First-principles data

crystal & symmetry & system & functional & remark & result \\
\hline
PtAl & P213 & free-standing 3.1 nm thick (110) film, 54 atomic layers, both faces Al-terminated and cut 0.65 Å above the next Al/Pt layer, 300 K, current along [001], by projection on atomic spheres & r²SCAN & - & fraction of the ballistic conductance carried by layer 25 from the top (Al) 0.2 %; ballistic conductance projected onto layer 26 from the top (Al + Pt), normalized to the total 1.9 %; fraction of the ballistic conductance carried by layer 27 from the top (Pt) 1.7 %; fraction of the ballistic conductance carried by layer 28 from the top (Pt) 1.7 %; ballistic conductance projected onto layer 29 from the top (Al + Pt), normalized to the total 1.9 %; fraction of the ballistic conductance carried by layer 30 from the top (Al) 0.2 % \\
MoP & P-6m2 & free-standing 3.02 nm thick (0001) film, 19 atomic layers, Mo-terminated on both sides, ordered H adlayer of 5.5 atoms/nm² on the top surface, T = 300 K, transport along [11-20], projected onto atomic spheres & r²SCAN & - & fraction of the ballistic conductance carried by layer 6 from the top (P) 0.5 %; fraction of the ballistic conductance carried by layer 7 from the top (Mo) 8.1 %; fraction of the ballistic conductance carried by layer 8 from the top (P) 0.5 %; fraction of the ballistic conductance carried by layer 9 from the top (Mo) 7.9 %; fraction of the ballistic conductance carried by layer 10 from the top (P) 0.5 %; fraction of the ballistic conductance carried by layer 11 from the top (Mo) 8.0 % \\
ZrN & Fm-3m & free-standing 1.07 nm diameter [110] nanowire, 24 atoms per repeat, as Zr12N12, 300 K, current along the wire, by projection on atomic spheres & r²SCAN & magnetic here, unlike the bulk, perhaps spuriously & proportion of the total ballistic conductance G_bal on atoms with reduced coordination 59.0 % \\
Al2Sc & Fd-3m & free-standing 0.8 nm diameter [110] nanowire, wire stoichiometry Al10Sc5, 15-atom 1D unit cell, axial current, 300 K, resolved by projection on spheres around the atoms & r²SCAN & magnetic here, unlike the bulk, perhaps spuriously; very sensitive to the Fermi level & proportion of the total ballistic conductance G_bal on atoms with reduced coordination 99.0 % \\
Al3Hf & I4/mmm & free-standing 1.88 nm thick (101) film, D0_22, 21-layer slab, both surfaces Al-terminated, cleavage plane 0.90 Å above the next Al plane, T = 300 K, transport along [010], atomic-sphere projection & r²SCAN & partly reconstructed from the ideal cut & fraction of the ballistic conductance carried by layer 1 from the top (Al) 3.3 %; fraction of the ballistic conductance carried by layer 2 from the top (Al) 1.4 %; fraction of the ballistic conductance carried by layer 3 from the top (Hf) 14.5 %; fraction of the ballistic conductance carried by layer 4 from the top (Al) 1.6 %; fraction of the ballistic conductance carried by layer 5 from the top (Al) 1.8 %; fraction of the ballistic conductance carried by layer 6 from the top (Al) 1.2 % \\
ZrSi2 & Cmcm & free-standing 4.71 nm thick (010) film, 31-atomic-layer slab, Si-terminated on both sides, unrelaxed spacing of 2.14 Å to the subsurface Zr layer, T = 300 K, transport along [001], projected onto atomic spheres & r²SCAN & - & fraction of the ballistic conductance carried by layer 13 from the top (Si) 0.9 %; fraction of the ballistic conductance carried by layer 14 from the top (Si) 0.9 %; fraction of the ballistic conductance carried by layer 15 from the top (Zr) 5.3 %; fraction of the ballistic conductance carried by layer 16 from the top (Si) 2.1 % \\
TiSi2 & Fddd & free-standing 1.24 nm thick (010) film, cell setting a shortest and c longest, 18 layers thick, Si termination top and bottom with the cut 0.72 Å above the next Ti layer, ordered adsorbed Cl at 4.9 nm⁻² on the top side only, 300 K, current flowing along [100], decomposed by projecting onto atomic spheres & r²SCAN & - & fraction of the ballistic conductance carried by layer 6 from the top (Si) 1.4 %; fraction of the ballistic conductance carried by layer 7 from the top (Si) 1.2 %; fraction of the ballistic conductance carried by layer 8 from the top (Ti) 11.5 %; fraction of the ballistic conductance carried by layer 9 from the top (Si) 1.4 %; fraction of the ballistic conductance carried by layer 10 from the top (Si) 1.4 %; fraction of the ballistic conductance carried by layer 11 from the top (Ti) 13.5 % \\
Mo3Al & Pm-3n & free-standing 0.64 nm diameter [110] nanowire, wire stoichiometry Al4Mo11, 15-atom 1D unit cell, axial current, 300 K, resolved by projection on spheres around the atoms & r²SCAN & another spin state competes & proportion of the total ballistic conductance G_bal on atoms with reduced coordination 96.0 % \\
NbP & I4_1md & free-standing 0.66 nm thick (112) film, asymmetric slab of 6 atomic layers, ordered F adlayer of 3.4 atoms/nm² on the Nb-terminated top surface, T = 300 K, transport along [1-10], projected onto atomic spheres & r²SCAN & magnetic here, unlike the bulk, perhaps spuriously; functionals differ widely on its moments; another spin state competes & fraction of the ballistic conductance carried by layer 6 from the top (P) 2.8 % \\
NiSi & Pnma & free-standing 1.28 nm thick (100) film, 20 atomic layers, both faces Si-terminated and cut 0.87 Å above the next Ni layer, with 5.4 Cl atoms/nm² adsorbed in an ordered layer on the top face, 300 K, current along [010], by projection on atomic spheres & r²SCAN & - & ballistic conductance fraction on the Cl adatoms 1.2 %; fraction of the ballistic conductance carried by layer 1 from the top (Si) 1.6 %; fraction of the ballistic conductance carried by layer 2 from the top (Ni) 11.3 %; fraction of the ballistic conductance carried by layer 3 from the top (Ni) 6.8 %; fraction of the ballistic conductance carried by layer 4 from the top (Si) 2.1 %; fraction of the ballistic conductance carried by layer 5 from the top (Si) 1.7 % \\
HfN & Fm-3m & free-standing 1.02 nm diameter [100] nanowire, wire stoichiometry Hf16N16, 32-atom 1D unit cell, axial current, 300 K, resolved by projection on spheres around the atoms & r²SCAN & - & proportion of the total ballistic conductance G_bal on atoms with reduced coordination 71.0 % \\
AuAl2 & Fm-3m & free-standing 1.49 nm thick (110) film, 7 atomic layers thick, [1-10] transport at 300 K, states projected onto atom-centered spheres & r²SCAN & - & ballistic conductance projected onto layer 1 from the top (Al + Au), normalized to the total 17.0 %; ballistic conductance projected onto layer 2 from the top (Al + Au), normalized to the total 13.5 %; ballistic conductance projected onto layer 3 from the top (Al + Au), normalized to the total 13.3 %; ballistic conductance projected onto layer 4 from the top (Al + Au), normalized to the total 12.5 % \\
CoAl & Pm-3m & free-standing 1.87 nm thick (111) film, 23-atomic-layer slab, Al termination on both surfaces, 300 K, current ∥ [10-1], atomic-sphere projection & PBEsol & - & fraction of the ballistic conductance carried by layer 11 from the top (Al) 0.2 % \\
Al3Ir & P6_3/mmc & free-standing 0.64 nm thick (11-20) film, 3 atomic layers thick, [1-100] transport at 300 K, states projected onto atom-centered spheres & r²SCAN & - & ballistic conductance projected onto layer 1 from the top (Al + Ir), normalized to the total 35.8 %; ballistic conductance projected onto layer 2 from the top (Al + Ir), normalized to the total 28.4 % \\
Nb & Im-3m & free-standing 3.99 nm thick (110) film, 17 atomic layers, 300 K, current along [1-1-1], by projection on atomic spheres & r²SCAN & a lower magnetic state may have been missed & ballistic conductance projected onto layer 1 from the top, normalized to the total 5.7 %; ballistic conductance projected onto layer 2 from the top, normalized to the total 4.6 %; ballistic conductance projected onto layer 3 from the top, normalized to the total 5.9 %; ballistic conductance projected onto layer 4 from the top, normalized to the total 6.0 %; ballistic conductance projected onto layer 5 from the top, normalized to the total 6.2 %; ballistic conductance projected onto layer 6 from the top, normalized to the total 6.1 % \\